compound & space group & case & method & remark & result & expt. \\
\hline
InGaSSe & P-6m2 & -2% uniaxial strain along [1-100] & PBE+D3(BJ) & - & minimum optical phonon frequency ω$_{min}$ at the Γ point (imaginary modes negative) 17.42 cm⁻¹ & - \\
orthorhombic Al$_{2}$InPAs$_{2}$ & Imm2, orthorhombic & at the lattice parameters of GaAl$_{2}$PAs$_{2}$ & DFT (PBE) & - & minimum optical phonon frequency ω$_{min}$ at the Γ point (imaginary modes negative) 69.38 cm⁻¹ & - \\
SrHfS6 & - & sheet & DFT (PBE) & - & minimum optical phonon frequency ω$_{min}$ at the Γ point (imaginary modes negative) 47.16 cm⁻¹ & - \\
cubic Ti$_{4}$FeMgO$_{8}$ & F$\bar{4}$3m, cubic & - & MACE-MPA-0 (machine-learned potential) & - & minimum optical phonon frequency ω$_{min}$ at the Γ point (imaginary modes negative) 110.6 cm⁻¹ & - \\
BeZnS2 & I-42d & - & SevenNet-0 (machine-learned potential) & - & minimum optical phonon frequency ω$_{min}$ at the Γ point (imaginary modes negative) 104.9 cm⁻¹ & - \\
TiWO5 & Amm2 & - & PET-MAD-S 1.6 (machine-learned potential) & - & minimum optical phonon frequency ω$_{min}$ at the Γ point (imaginary modes negative) -377.8 cm⁻¹ & - \\
AuCl & P63mc & - & DFT (PBE) & doubtful: it relaxed to a cell whose proportions differ from the given one's by over 8% & minimum optical phonon frequency ω$_{min}$ at the Γ point (imaginary modes negative) -75.91 cm⁻¹ & - \\
CuIn5Se8 & F-43m & - & r2SCAN meta-GGA & - & minimum optical phonon frequency ω$_{min}$ at the Γ point (imaginary modes negative) 39.43 cm⁻¹ & - \\
rhombohedral InScO$_{3}$ & R32, rhombohedral & - & MACE-MPA-0 (machine-learned potential) & - & minimum optical phonon frequency ω$_{min}$ at the Γ point (imaginary modes negative) 147.2 cm⁻¹ & - \\
hexagonal VHf$_{6}$SiC$_{4}$ & P$\bar{6}$m2, hexagonal & - & PET-OMat-S (machine-learned potential) & - & minimum optical phonon frequency ω$_{min}$ at the Γ point (imaginary modes negative) 42.07 cm⁻¹ & - \\
monoclinic TiNbTa$_{4}$C$_{4}$ & C2/m, monoclinic & - & PET-OMat-S (machine-learned potential) & - & minimum optical phonon frequency ω$_{min}$ at the Γ point (imaginary modes negative) 91.96 cm⁻¹ & - \\
tetragonal Co$_{2}$RhTa & P4/mmm, tetragonal & +0.75% (100) biaxial strain & DFT (PBEsol) & - & minimum optical phonon frequency ω$_{min}$ at the Γ point (imaginary modes negative) 133.7 cm⁻¹ & - \\
Mg3SeTe2 & Imm2 & +2.25% biaxial strain in the (010) plane & DFT (PBEsol) & - & minimum optical phonon frequency ω$_{min}$ at the Γ point (imaginary modes negative) 50.41 cm⁻¹ & - \\
Li3Zn & Fm-3m & on the lattice of Li3Au & DFT (PBEsol) & - & minimum optical phonon frequency ω$_{min}$ at the Γ point (imaginary modes negative) 197.6 cm⁻¹ & - \\
orthorhombic SnLaLiP$_{2}$ & Pmmm, orthorhombic & - & PET-OMAD-S (machine-learned potential) & - & minimum optical phonon frequency ω$_{min}$ at the Γ point (imaginary modes negative) 25.53 cm⁻¹ & - \\
rhombohedral Bi$_{2}$Pd$_{3}$Te$_{2}$ & R$\bar{3}$m, rhombohedral & - & DFT (PBEsol) & - & minimum optical phonon frequency ω$_{min}$ at the Γ point (imaginary modes negative) -39.20 cm⁻¹ & - \\
cubic TiSiO$_{4}$ & F$\bar{4}$3m, cubic & - & SevenNet-0+D3(BJ) (machine-learned potential) & - & minimum optical phonon frequency ω$_{min}$ at the Γ point (imaginary modes negative) -49.61 cm⁻¹ & - \\
trigonal Mo$_{2}$ZrO$_{8}$ & P$\bar{3}$m1, trigonal & +1.5% (0001) biaxial strain & PBE+D3(BJ) & - & minimum optical phonon frequency ω$_{min}$ at the Γ point (imaginary modes negative) 47.47 cm⁻¹; mean electronic dielectric constant ε$_{∞}$ 4.127; n$_{avg}$ (long-wavelength limit, mean over directions) 2.031; n$_{e}$ − n$_{o}$ -0.214 & - \\
monoclinic Al$_{4}$NiPt$_{2}$Co & Pm, monoclinic & - & SevenNet-0 (machine-learned potential) & - & minimum optical phonon frequency ω$_{min}$ at the Γ point (imaginary modes negative) 63.11 cm⁻¹ & - \\
rhombohedral Ti$_{2}$CuMnO$_{6}$ & R3, rhombohedral & - & PET-OMat-S (machine-learned potential) & - & minimum optical phonon frequency ω$_{min}$ at the Γ point (imaginary modes negative) -156.3 cm⁻¹ & - \\
trigonal Na$_{3}$Cl$_{2}$I & P$\bar{3}$m1, trigonal & +1.6% (0001) biaxial strain & DFT (PBE) & - & minimum optical phonon frequency ω$_{min}$ at the Γ point (imaginary modes negative) 56.37 cm⁻¹; mean electronic dielectric constant ε$_{∞}$ 2.813 & - \\
orthorhombic Cs$_{4}$ClBr$_{3}$ & Cmmm, orthorhombic & - & PET-MAD-S 1.6 (machine-learned potential) & - & minimum optical phonon frequency ω$_{min}$ at the Γ point (imaginary modes negative) 37.75 cm⁻¹ & - \\
TiN & - & +1.5% (001) biaxial strain & AM05 & - & minimum optical phonon frequency ω$_{min}$ at the Γ point (imaginary modes negative) 487.8 cm⁻¹ & - \\
hcp Ru & P63/mmc & - & DFT (PBEsol) & - & minimum optical phonon frequency ω$_{min}$ at the Γ point (imaginary modes negative) 204.7 cm⁻¹ & - \\
tetragonal TaK$_{2}$SbO$_{6}$ & P4/mmm, tetragonal & - & MACE-MPA-0 (machine-learned potential) & - & minimum optical phonon frequency ω$_{min}$ at the Γ point (imaginary modes negative) 53.45 cm⁻¹ & - \\
Cr3CoAs4 & P2/m & - & PET-OMat-S (machine-learned potential) & - & minimum optical phonon frequency ω$_{min}$ at the Γ point (imaginary modes negative) -99.77 cm⁻¹ & - \\
orthorhombic NiPtCoRu & Pmmm, orthorhombic & - & PET-OMat-S (machine-learned potential) & not the ground state & minimum optical phonon frequency ω$_{min}$ at the Γ point (imaginary modes negative) 116.7 cm⁻¹ & - \\
GaN & - & -2% (0001) biaxial strain & r2SCAN meta-GGA & - & minimum optical phonon frequency ω$_{min}$ at the Γ point (imaginary modes negative) 139.7 cm⁻¹; mean electronic dielectric constant ε$_{∞}$ 5.329; n$_{avg}$ (long-wavelength limit, mean over directions) 2.308 & unstrained GaN (wurtzite, P63mc): electronic permittivity = 5.35 (high-frequency), refractive index = 2.5 (298 K, near band gap energy) \\
tetragonal CSi$_{9}$ & I$\bar{4}$, tetragonal & - & GFN1-xTB (tight binding) & - & minimum optical phonon frequency ω$_{min}$ at the Γ point (imaginary modes negative) 161.1 cm⁻¹ & - \\
tetragonal Co$_{4}$Cr$_{5}$V & P4/mmm, tetragonal & - & PET-OMat-S (machine-learned potential) & - & minimum optical phonon frequency ω$_{min}$ at the Γ point (imaginary modes negative) 81.39 cm⁻¹ & - \\
rhombohedral SnHfNO & R3m, rhombohedral & - & MACE-MPA-0 (machine-learned potential) & - & minimum optical phonon frequency ω$_{min}$ at the Γ point (imaginary modes negative) -67.16 cm⁻¹ & - \\
tetragonal Al$_{2}$LuScO$_{6}$ & I$\bar{4}$2m, tetragonal & - & MACE-MPA-0+D3(BJ) (machine-learned potential) & - & minimum optical phonon frequency ω$_{min}$ at the Γ point (imaginary modes negative) -261.7 cm⁻¹ & - \\